First-principles data

According to DFT-r2SCAN, Fe₅Zn (P4/mmm, no. 123) has a bulk modulus of 158 GPa.
At the r2SCAN+rVV10 level, PtSnSe (Pca2₁, no. 29) shows a bulk modulus of 123 GPa.